Computed values

With r2SCAN+rVV10, we obtain for NH4La(C2O4)(SO4)·H2O in P21/c, monoclinic a hydrostatic pressure coefficient of the energy gap of 15.2 meV/GPa, a calculated V(dE_g/dV) of -0.64 eV, a calculated hydrostatic deformation potential of the lowest direct gap (dE/d ln V) of -0.89 eV and a bulk modulus under hydrostatic loading of 42.3 GPa.

Calculations on Ca2MgIr2 in Immm with r2SCAN meta-GGA yield a DOS at E_F of 0.51 per eV per atom.

Calculations on Ag8Zn4Ga in C2/m with r2SCAN meta-GGA yield a CIELAB lightness L* of 90, an a* (CIELAB colour) of 0.00, a CIELAB b* of 3 and a chroma C* of 3.

Calculations on Cs2 F6 Na1 Nd1 in Fm-3m, cubic with r2SCAN meta-GGA (remark: 4f levels left out) yield an E_hull of 15 meV atom⁻¹ and a density of 4.69 g/cm3.

Calculations on Ag1 O4 W1 in P2/c, monoclinic with r2SCAN meta-GGA yield an unsigned on-site spin magnetic moment (Ag, w/ SOC) of 0.40 Bohr magnetons.

With r2SCAN+rVV10, we obtain for C10H16MnO9S in P21, monoclinic an elastic stiffness C44 of 1.4 GPa, an elastic stiffness C55 of 12.0 GPa, an elastic stiffness C66 of 8.3 GPa, an elastic stiffness C15 of 0.6 GPa, an elastic stiffness C25 of 0.7 GPa and an elastic stiffness C35 of -3.4 GPa.

Calculations on Na2Ti(BO3)2 in C2/m with r2SCAN+SOC yield a spin splitting of the valence band of 0.00 meV, a k-linear spin-splitting coefficient of the valence band of 0.00 eV Å, a spin splitting of the conduction band of 0.00 meV and a spin-splitting coefficient α for conduction electrons of 0.00 eV Å.

Calculations on Al1 Fe2 In1 Rh4 in P4/mmm, tetragonal with r2SCAN meta-GGA yield an unscreened free-electron (Drude) plasma energy of 4.51 eV, a minimum unscreened ħω_p over polarizations of 4.23 eV, a ħω of the lowest plasmon of 16.84 eV, a solar absorptance of an opaque sample of 44 %, a luminous transmittance of a 10 nm thick film of 16 % and a spectral width of the indefinite-permittivity range of 0.00 eV.

Calculations on Pt10 Sr1 Y1 in Pmmm, orthorhombic with r2SCAN meta-GGA yield a real part of the dielectric constant at a wavelength of 633 nm of -11 and an imaginary part of the dielectric function at 633 nm of 22.

Calculations on Cs4Y3NpTe8 in R-3m with r2SCAN+rVV10 shifted to the HSE06 gap yield a calculated absorption onset energy minus bandgap of 0.29 eV, a threshold energy for direct absorption of 10 per micrometer of 3.13 eV, an α_dir(589 nm) of 2.6 per μm and a photovoltaic efficiency limit of a 0.5 μm film from direct optical transitions of 22.0 %.

With r2SCAN shifted to the HSE06 gap, we obtain for Ge1 Mg2 O4 in Fddd, orthorhombic a threshold energy for direct absorption of 1 per micrometer of 5.06 eV, a calculated absorption onset energy minus bandgap of 0.07 eV, a threshold energy for direct absorption of 10 per micrometer of 5.94 eV, an α_dir(589 nm) of 0.00 per μm and a photovoltaic efficiency limit of a 0.5 μm film from direct optical transitions of 0.0 %.

With r2SCAN meta-GGA, we obtain for Ba3CaAu in Pm-3m a mean interband ε″ (800–2500 nm) of 30.